1. Th₂Cu (I4/mcm): PET-OMat-S (machine-learned potential) single-crystal elastic constant C44 24.77 GPa, Hill-averaged Poisson ratio 0.376, vL (polycrystal) 2.797 km/s, transverse elastic wave velocity in the polycrystal 1.247 km/s, θD from elastic constants 141.9 K
2. TiTaSi₂ (R3̄m): PET-OMat-S (machine-learned potential) single-crystal elastic constant C44 89.37 GPa, Hill-averaged Poisson ratio 0.372, vL (polycrystal) 4.971 km/s, transverse elastic wave velocity in the polycrystal 2.241 km/s, θD from elastic constants 293.9 K
3. FeCoNi (I4mm): PET-OMat-S (machine-learned potential) single-crystal elastic constant C44 84.09 GPa
4. HgZn₂SeTe₂ (P3m1): DFT-PBEsol (remark: doubtful) single-crystal elastic constant C44 17.23 GPa, Hill-averaged Poisson ratio 0.354, vL (polycrystal) 3.296 km/s, transverse elastic wave velocity in the polycrystal 1.566 km/s, θD from elastic constants 172.5 K
5. ordered In₀.₈Ga₀.₂P₀.₂As₀.₈ (R3m): SevenNet-l3i5 (machine-learned potential) single-crystal elastic constant C44 21.46 GPa
6. Ga2SeS (P-6m2): PBE+D3(BJ) single-crystal elastic constant C44 11.21 GPa, Hill-averaged Poisson ratio 0.239
7. Pb₃S₂Se (I4/mmm): DFT-PBEsol single-crystal elastic constant C44 17.68 GPa, Hill-averaged Poisson ratio 0.272, vL (polycrystal) 3.515 km/s, transverse elastic wave velocity in the polycrystal 1.968 km/s, θD from elastic constants 218.7 K
8. Li₉Si₄ (P6₃/mmc): PET-OMat-S (machine-learned potential) single-crystal elastic constant C44 24.12 GPa, maximum phonon frequency at Γ (simulation cell) 486.2 1/cm, Hill-averaged Poisson ratio 0.194, vL (polycrystal) 7.211 km/s, transverse elastic wave velocity in the polycrystal 4.441 km/s, θD from elastic constants 593.1 K
9. ilmenite-type lithium metaniobate: PET-OMAD-S (machine-learned potential) single-crystal elastic constant C44 20.87 GPa, Hill-averaged Poisson ratio 0.310, vL (polycrystal) 5.468 km/s, transverse elastic wave velocity in the polycrystal 2.870 km/s, θD from elastic constants 429.3 K [measured: LiNbO3 (R3c): Poisson's ratio = 0.25, longitudinal speed of sound = 6.6 km/s (single crystal), Debye temperature = 572.2 K (298 K, from elastic constants, Hill average from single-crystal elastic constants, ultrasonic pulse); LiNbO3 (trigonal, R3c): transverse speed of sound = 3.777 km/s (single crystal, 293 K, Hill average of single-crystal constants, adiabatic, resonance)]
10. ordered SnS₁.₅Se₀.₅ (R3̄m): PET-OMAD-S+D3(BJ) (machine-learned potential) single-crystal elastic constant C44 27.48 GPa, Hill-averaged Poisson ratio 0.227, vL (polycrystal) 4.108 km/s, transverse elastic wave velocity in the polycrystal 2.441 km/s, θD from elastic constants 285.2 K
11. CdHg₆Se₂Te₅ (R3m): MACE-MPA-0 (machine-learned potential) single-crystal elastic constant C44 11.54 GPa, Hill-averaged Poisson ratio 0.336
12. MgZnSe2 (P3m1): PET-OMat-S+D3(BJ) (machine-learned potential) single-crystal elastic constant C44 15.46 GPa
13. Fe₂Co₃Ag₃ (P4mm): EAM (force field) single-crystal elastic constant C44 80.75 GPa
14. Ti₂NbN₃ (I4/mmm): PET-MAD-S 1.6 (machine-learned potential) single-crystal elastic constant C44 74.39 GPa, Hill-averaged Poisson ratio 0.303, vL (polycrystal) 8.184 km/s, transverse elastic wave velocity in the polycrystal 4.352 km/s, θD from elastic constants 672.5 K
15. ordered Mg₀.₅Cd₀.₂₅Zn₀.₂₅O (P3m1): MACE-MPA-0+D3(BJ) (machine-learned potential) single-crystal elastic constant C44 24.78 GPa, Hill-averaged Poisson ratio 0.379, vL (polycrystal) 5.803 km/s, transverse elastic wave velocity in the polycrystal 2.566 km/s, θD from elastic constants 366.6 K
16. Mn₂SbBi (P6̄m2): MACE-MPA-0 (machine-learned potential) single-crystal elastic constant C44 56.36 GPa
17. ordered W₀.₅Mo₀.₅N (P6₃/mmc): PET-MAD-S 1.6 (machine-learned potential) single-crystal elastic constant C44 163.3 GPa
18. ordered Zn₀.₅Hg₀.₅S₀.₅Te₀.₃₇₅Se₀.₁₂₅ (P3m1): MACE-MPA-0 (machine-learned potential) single-crystal elastic constant C44 13.66 GPa, maximum phonon frequency at Γ (simulation cell) 256.0 1/cm, mixing energy relative to ZnHgSSe and ZnHgSTe in the P3m1 structure 2.942 meV per atom
19. calcium wolframate (CaWO₄) (I4₁/a): DFT-PBEsol single-crystal elastic constant C44 29.32 GPa, Hill-averaged Poisson ratio 0.325, vL (polycrystal) 4.475 km/s, transverse elastic wave velocity in the polycrystal 2.279 km/s, θD from elastic constants 325.1 K [measured: C44 = 34 GPa (single crystal, 293 K), Poisson's ratio = 0.29, longitudinal speed of sound = 4.616 km/s (tetragonal, 293 K, Hill average of measured adiabatic single-crystal elastic constants), transverse speed of sound = 2.472 km/s (tetragonal, 293 K, Hill average of single-crystal elastic constants), Debye temperature = 246.5 K (from elastic constants extrapolated to 0 K, counting 2 ions (Ca, WO4) per formula unit)]
20. AgCuAl₂O₄ (P6̄m2): SevenNet-l3i5 (machine-learned potential) single-crystal elastic constant C44 17.40 GPa
21. ordered SnSe₀.₂Te₀.₈ (R3̄m): PET-OMat-S (machine-learned potential) single-crystal elastic constant C44 37.17 GPa
22. Fe₃Pt₂Ni₃ (P4̄m2): MACE-MPA-0 (machine-learned potential) single-crystal elastic constant C44 124.7 GPa
23. InAl2P2As (P3m1): PET-OMat-S (machine-learned potential) single-crystal elastic constant C44 31.96 GPa
24. ordered In₀.₈Ga₀.₂As₀.₄Sb₀.₆ (R3m): PET-OMat-S (machine-learned potential) single-crystal elastic constant C44 18.52 GPa, Hill-averaged Poisson ratio 0.292, HV (empirical estimate) 2.995 GPa, vL (polycrystal) 3.569 km/s, transverse elastic wave velocity in the polycrystal 1.933 km/s, θD from elastic constants 200.9 K